Simulation summary

Within B2GP-PLYP-D3(BJ)//ωB97X-D3(BJ), the gas-phase dissociative ionization e⁻ + Hf(EtCp)(NMe2)3 → Hf(EtCp)(NMe2)2⁺ (rearranged) + NMe2 + 2 e⁻ (remark: not checked against measurements) is found to have a 0 K thermochemical limit for the reaction of 8.77 eV.
Within PBE0-D3(BJ)//ωB97X-D3(BJ), electron attachment to an isolated (SiF₃)₂O molecule with dissociation into neutral SiF₃O and the SiF₃⁻ anion (parent molecule: hexafluorodisiloxane) (remark: not checked against measurements) is found to have a 0 K thermochemical limit for the reaction of 3.88 eV.
Within PBE0-D3(BJ)//ωB97X-D3(BJ), the loss of F⁻ from IF₄ on gas-phase electron attachment to leave neutral IF₃ (remark: not checked against measurements) is found to have a 0 K thermochemical limit for the reaction of -1.28 eV.
Within r2SCAN-D4//ωB97X-D3(BJ), the gas-phase electron-impact dissociative ionization GaHFCl + e⁻ → H⁺ + GaFCl + 2e⁻ (remark: not checked against measurements) is found to have a 0 K thermochemical limit for the reaction of 16.82 eV.
Within PBE0-D3(BJ)//ωB97X-D3(BJ), the gas-phase electron-impact dissociative ionization HfCl(OH) + e⁻ → Cl⁺ + Hf(OH) + 2e⁻ (remark: not checked against measurements; the spin-orbit correction may lower a closed shell slightly too much) is found to have a 0 K thermochemical limit for the reaction of 18.06 eV.
dissociative electron capture by gaseous Ru(C₂H₄)(CO)₂ to form the Ru(CO)₂⁻ anion and neutral C₂H₄ was studied in r2SCAN-D4//ωB97X-D3(BJ) (remark: not checked against measurements), where its 0 K thermochemical limit for the reaction equals 0.23 eV.
Within B2GP-PLYP-D3(BJ)//ωB97X-D3(BJ), the gas-phase dissociative ionization e⁻ + ZrCl3(StBu) → ZrCl3 + StBu⁺ (rearranged) + 2 e⁻ (remark: not checked against measurements) is found to have a 0 K thermochemical limit for the reaction of 10.14 eV.
Within B2GP-PLYP-D3(BJ)//ωB97X-D3(BJ), the gas-phase dissociative electron attachment e⁻ + Sn(CH2Ph)Cl3 → Sn(CH2Ph)Cl2⁻ + Cl (remark: not checked against measurements) is found to have a 0 K thermochemical limit for the reaction of 0.31 eV.
the reaction SiH(SiH₃)₂(g) + e⁻ → SiH₃SiH⁻(g) + SiH₃⁺(g) + e⁻ was studied in CCSD(T)//ωB97X-D3(BJ) (remark: not checked against measurements), where its 0 K thermochemical limit for the reaction equals 9.02 eV.
the gas-phase dissociative ionization e⁻ + BMe2(OMe) → BMe2 + OCH3⁺ (rearranged) + 2 e⁻ was studied in PBE0-D3(BJ)//ωB97X-D3(BJ) (remark: not checked against measurements), where its 0 K thermochemical limit for the reaction equals 12.95 eV.
the gas-phase electron–MoH₂Cl₃ collision process yielding the MoHCl₃⁺ fragment ion, a neutral H atom and 2 free electrons was studied in CCSD(T)//ωB97X-D3(BJ) (remark: not checked against measurements), where its 0 K thermochemical limit for the reaction equals 10.80 eV.
the gas-phase dissociative electron attachment e⁻ + GaH2(NEtMe) → GaH(NEtMe)⁻ + H was studied in PBE0-D3(BJ)//ωB97X-D3(BJ) (remark: not checked against measurements), where its 0 K thermochemical limit for the reaction equals 2.06 eV.
Within r2SCAN-D4//ωB97X-D3(BJ), the gas-phase dissociative ionization e⁻ + AlH(nPr) → Al(nPr) + H⁺ + 2 e⁻ (remark: not checked against measurements) is found to have a 0 K thermochemical limit for the reaction of 15.87 eV.
the gas-phase ion-pair formation e⁻ + Zr(tBu)Cl3 → Zr(tBu)Cl2⁺ + Cl⁻ + e⁻ was studied in r2SCAN-D4//ωB97X-D3(BJ) (remark: not checked against measurements), where its 0 K thermochemical limit for the reaction equals 8.03 eV.
Within r2SCAN-D4//ωB97X-D3(BJ), the gas-phase dissociative ionization e⁻ + GaMe3(CO) → GaMe2(CO) + CH3⁺ + 2 e⁻ (remark: not checked against measurements) is found to have a 0 K thermochemical limit for the reaction of 12.64 eV.
Within B2GP-PLYP-D3(BJ)//ωB97X-D3(BJ), the gas-phase ion-pair formation e⁻ + AsH2Et → AsH2⁻ + C2H5⁺ + e⁻ (remark: not checked against measurements) is found to have a 0 K thermochemical limit for the reaction of 9.47 eV.